First-principles data

ZnTe (F-43m) at 6.25% Br occupancy of the Te site (1.1×10²¹ Br atoms per cm³), neutral dopants in a periodic supercell, lattice constants fixed at the undoped r2SCAN+rVV10 values, without SOC
functional: r2SCAN meta-GGA
remark: not checked against measurements; the band is ill-defined at some k-points; the Fermi level is uncertain; the sampled k-points may miss some valleys
EF − EC: 0.732 eV

hexagonal ZnO (P63mc) in which Br substitutes for 1.39% of the O (dopant concentration 5.9×10²⁰ cm⁻³), periodic dopants in charge state q = 0, undoped lattice parameters from r2SCAN, w/o SOC
functional: r2SCAN meta-GGA
remark: not checked against measurements
EF − EC: 0.867 eV

ZnSe (space group F-43m) doped with 3.4×10²⁰ cm⁻³ Al occupying 1.56% of the Zn sublattice, periodic dopants in charge state q = 0, undoped lattice parameters from r2SCAN, w/o SOC
functional: r2SCAN meta-GGA
remark: not checked against measurements
Fermi energy above the conduction band edge for jellium doping of the pure host to the same electron density: 0.878 eV

Cl_O-doped Zn2SnO4 (P4122) at 1.56% O-site occupancy, 7.7×10²⁰ cm⁻³, periodic array of neutral dopants, site beside 3 Zn and 1 Sn, at the undoped r2SCAN lattice, no spin-orbit coupling
functional: TASK on r2SCAN geometries
remark: not checked against measurements
Fermi energy above the conduction band edge for jellium doping of the pure host to the same electron density: 0.893 eV

Ce_Zn-doped Zn2SnO4 (P4122) at 12.5% site fraction, 3.1×10²¹ Ce/cm³, neutral dopants periodically arranged on sites with 4-fold oxygen coordination, undoped lattice constants from r2SCAN, SOC omitted
functional: LAK on r2SCAN geometries
remark: not checked against measurements
Fermi energy referenced to the CBM (RBA, dopant-free host, same electron density): 1.902 eV
N(EF) of the undoped host with rigid bands filled to the same electron concentration: 3.5e+21 per eV per cm³

I-doped wurtzite CdS (P6₃mc) with I on 2.78% of the S sites (5.5×10²⁰ cm⁻³), neutral dopants in a periodic supercell, lattice constants fixed at the undoped r2SCAN+rVV10 values, without SOC
functional: TASK on r2SCAN geometries
remark: not checked against measurements
Fermi energy referenced to the CBM (RBA, dopant-free host, same electron density): 0.822 eV
N(EF) of the undoped host with rigid bands filled to the same electron concentration: 1.3e+21 per eV per cm³

Br-doped wurtzite CdSe (P6₃mc) with Br on 1.39% of the Se sites (2.4×10²⁰ cm⁻³), neutral dopants in a periodic supercell, lattice constants fixed at the undoped r2SCAN+rVV10 values, without SOC
functional: LAK on r2SCAN geometries
remark: not checked against measurements
EF − EC: 0.732 eV

ZnO:V (P63mc, [V] = 2.6×10²¹ cm⁻³, 6.25% of Zn sites), periodic dopants in charge state q = 0, undoped lattice parameters from r2SCAN, w/o SOC
functional: HSE06 on r2SCAN geometries
remark: not checked against measurements
Fermi energy above the conduction band edge for jellium doping of the pure host to the same electron density: 1.854 eV

heavily Cl-doped γ-InSe (R3m), [Cl] = 1.1×10²¹ cm⁻³ (6.25% of Se sites), bulk layered compound, periodically repeated neutral dopant, 3-fold In-coordinated site in the top half of its layer along z, undoped r2SCAN+rVV10 lattice parameters, scalar-relativistic
functional: LAK on r2SCAN+rVV10 geometries
remark: not checked against measurements; the sampled k-points may miss some valleys
Fermi energy above the conduction band edge for jellium doping of the pure host to the same electron density: 0.731 eV

H-doped In2O3 (Ia-3, 4.8×10²⁰ cm⁻³, 1.04% of O sites substituted), periodic dopants in charge state q = 0, undoped lattice parameters from r2SCAN, w/o SOC
functional: r2SCAN meta-GGA
remark: not checked against measurements
Fermi energy referenced to the CBM (RBA, dopant-free host, same electron density): 0.845 eV
N(EF) of the undoped host with rigid bands filled to the same electron concentration: 1.1e+21 per eV per cm³

Si3Ge:Bi (P-4m2, [Bi] = 3.8×10²⁰ cm⁻³, 1.04% of Si sites), ordered (non-random) alloy, ordered array of neutral dopants, site adjacent to 2 Si and 2 Ge atoms, undoped-host r2SCAN cell, site point group C2v, SOC off
functional: r2SCAN meta-GGA
remark: not checked against measurements; another form is close in energy, and other methods may prefer it; the sampled k-points may miss some valleys
EF − EC: 0.284 eV

cubic BN (F-43m) doped with Se on 3.12% of the N sites (2.7×10²¹ cm⁻³), periodic dopants in charge state q = 0, undoped lattice parameters from r2SCAN, w/o SOC
functional: TASK on r2SCAN geometries
remark: not checked against measurements
Fermi energy above the conduction band edge for jellium doping of the pure host to the same electron density: 0.790 eV

CdTe (space group F-43m) doped with 2.3×10²⁰ cm⁻³ Cl occupying 1.56% of the Te sublattice, neutral dopants in a periodic supercell, lattice constants fixed at the undoped r2SCAN+rVV10 values, without SOC
functional: TASK on r2SCAN geometries
remark: not checked against measurements
Fermi energy referenced to the CBM (RBA, dopant-free host, same electron density): 0.662 eV
N(EF) of the undoped host with rigid bands filled to the same electron concentration: 7.6e+20 per eV per cm³

R3m-phase InGaZnO4 doped on the Ga site at P/(P + Ga) = 11.1 at.% (1.4×10²¹ P atoms/cm³), Ga and Zn on separate crystal planes, periodically arranged neutral dopants, cell fixed to the undoped r2SCAN one, site point group m, spin-orbit interaction omitted
functional: LAK on r2SCAN geometries
remark: not checked against measurements; another form is close in energy, and other methods may prefer it
Fermi energy referenced to the CBM (RBA, dopant-free host, same electron density): 1.848 eV
N(EF) of the undoped host with rigid bands filled to the same electron concentration: 3.1e+21 per eV per cm³

Cl-substituted 2H-MoSe2 (P63/mmc, 2.08% of Se replaced, N_Cl = 6.7×10²⁰ cm⁻³), bulk vdW solid, neutral dopant array, undoped-host lattice parameters from r2SCAN+rVV10, site point group 3m, SOC off
functional: HSE06 on r2SCAN+rVV10 geometries
remark: not checked against measurements; another form is close in energy, and other methods may prefer it; the sampled k-points may miss some valleys
Fermi energy above the conduction band edge for jellium doping of the pure host to the same electron density: 0.145 eV

Si3Ge (P-4m2) with As on 0.521% of the Si sites (1.9×10²⁰ cm⁻³), ordered alloy, periodic array of neutral dopants, site beside 2 Si and 2 Ge, at the undoped r2SCAN lattice, site symmetry mm2, no spin-orbit coupling
functional: LAK on r2SCAN geometries
remark: not checked against measurements; another form is close in energy, and other methods may prefer it; the sampled k-points may miss some valleys
EF − EC: 0.194 eV

AlP (space group F-43m) doped with 7.6×10²⁰ cm⁻³ Sn occupying 3.12% of the Al sublattice, periodic dopants in charge state q = 0, undoped lattice parameters from r2SCAN, w/o SOC
functional: HSE06 on r2SCAN geometries
remark: not checked against measurements
Fermi energy above the conduction band edge for jellium doping of the pure host to the same electron density: 0.369 eV

P-4m2 phase of InAlP2 in which silicon substitutes for 12.5% of the indium atoms (1.4×10²¹ dopants per cm³), ordered-alloy model without spin-orbit coupling, periodic arrangement of neutral dopant atoms, undoped bulk r2SCAN cell dimensions
functional: r2SCAN meta-GGA
remark: not checked against measurements; the Fermi level is uncertain; the sampled k-points may miss some valleys
EF − EC: 0.357 eV

MgZnO2:Mo (space group Pmc2₁) with Mo substituting 6.25% of Mg, [Mo_Mg] = 1.3×10²¹ cm⁻³, ordered alloy, periodic array of neutral dopants, at the undoped r2SCAN lattice, site symmetry 1, no spin-orbit coupling
functional: r2SCAN meta-GGA
remark: not checked against measurements; another form is close in energy, and other methods may prefer it
EF − EC: 1.108 eV

BAs (space group F-43m) doped with 5.7×10²⁰ cm⁻³ Si occupying 1.56% of the B sublattice, periodic dopants in charge state q = 0, undoped lattice parameters from r2SCAN, w/o SOC
functional: r2SCAN meta-GGA
remark: not checked against measurements
Fermi energy above the conduction band edge for jellium doping of the pure host to the same electron density: 0.199 eV

Si3Ge:Sb (P-4m2, [Sb] = 1.9×10²⁰ cm⁻³, 1.56% of Ge sites), ordered-alloy model without spin-orbit coupling, periodic arrangement of neutral dopant atoms, undoped bulk r2SCAN cell dimensions
functional: TASK on r2SCAN geometries
remark: not checked against measurements
Fermi energy referenced to the CBM (RBA, dopant-free host, same electron density): 0.267 eV
N(EF) of the undoped host with rigid bands filled to the same electron concentration: 1.8e+21 per eV per cm³

Zn2SnO4 (P4122) with Sb on 6.25% of the Zn sites (1.5×10²¹ cm⁻³), periodic array of neutral dopants, site beside 4 O, at the undoped r2SCAN lattice, site symmetry 2, no spin-orbit coupling
functional: TASK on r2SCAN geometries
remark: not checked against measurements
Fermi energy above the conduction band edge for jellium doping of the pure host to the same electron density: 1.301 eV

Zn2SnO4 (P4122) with Al on 6.25% of the Zn sites (1.5×10²¹ cm⁻³), periodic array of neutral dopants, site beside 6 O, at the undoped r2SCAN lattice, site symmetry 2, no spin-orbit coupling
functional: HSE06 on r2SCAN geometries
remark: not checked against measurements
Fermi energy referenced to the CBM (RBA, dopant-free host, same electron density): 1.385 eV
N(EF) of the undoped host with rigid bands filled to the same electron concentration: 2.2e+21 per eV per cm³

cubic SrTiO3 (Pm-3m) doped with Cl on 4.17% of the O sites (2.1×10²¹ cm⁻³), periodic dopants in charge state q = 0, undoped lattice parameters from r2SCAN, w/o SOC
functional: r2SCAN meta-GGA
remark: not checked against measurements; forms that distort the whole host were lower
Fermi energy above the conduction band edge for jellium doping of the pure host to the same electron density: 0.227 eV